Simulation summary

Q: What does r2SCAN give for Al on Si's site next to Sn on Si's site in α-quartz SiO2 [P3221] (net spin 0 μB at charge -1 and 1 μB at charge -2) (remark: the same atoms are lower as another defect; the pair isn't bound at some charges; the carrier changes its orbital on the way; from an extrapolated curve; such barriers missed their lab check, and real ones can be far lower)?
A: The classical barrier to electron trapping by the defect in charge state -1, from configuration-coordinate curves is 0.35 eV, the Marcus-theory energy barrier to electron capture, initial charge -1 is 0.33 eV and the non-radiative hole-capture barrier by Marcus theory, starting from charge state -2 is 2.47 eV.

Q: What does HISS give for the Be_Ga–Mg_Ga center in wurtzite GaN (net spin 1 μB at charge -1 and 0 μB at charge -2) (remark: the pair isn't bound at some charges; such barriers missed their lab check, and real ones can be far lower)?
A: The classical barrier to electron trapping by the defect in charge state -1, from configuration-coordinate curves is 0.94 eV, the Marcus-theory energy barrier to electron capture, initial charge -1 is 1.13 eV and the non-radiative hole-capture barrier by Marcus theory, starting from charge state -2 is 0.07 eV.

Task: estimate the HSE06 result for a Ga_Ti center in rutile TiO2 [P42/mnm] (net spin 1 μB at charge 0 and 0 μB at charge -1) (remark: depends on the cell's size; such barriers missed their lab check, and real ones can be far lower).
Answer: classical barrier to electron trapping by the defect in charge state 0, from configuration-coordinate curves 0.72 eV

Q: What does HSE06 give for an Os_Ga center in beta-Ga2O3 [C2/m] (on the Ga site with 6 O neighbours at a mean 2.00 Å, net spin 3 μB at charge +2 and 2 μB at charge +1) (remark: the host also self-traps holes; such barriers missed their lab check, and real ones can be far lower)?
A: The height of the crossing point above the initial-state minimum in the configuration coordinate diagram, hole capture at q = +1 is 0.32 eV and the non-radiative hole-capture barrier by Marcus theory, starting from charge state +1 is 0.29 eV.

Task: estimate the HISS result for Pt on Si's site next to interstitial Li in diamond cubic Si [Fd-3m] (net spin 0 μB at charge +1 and 1 μB at charge 0) (remark: the spin is unsure; from an extrapolated curve; such barriers missed their lab check, and real ones can be far lower).
Answer: classical barrier to electron trapping by the defect in charge state +1, from configuration-coordinate curves 1.15 eV